DFT results

According to DFT (PBEsol), the (10-10) face of ScPd4Ga2Al in R-3m (3.8 Å slab) has an E_vac − EF of 4.0 eV. At the r²SCAN+D3(BJ) level, a cadmium substitutional (Cd_S) (site 1 of 2) in sulfur in P3_221 (11.1% Cd substitution) (remark: doubtful) shows a relative variation of the volume per atom of -3.476 %.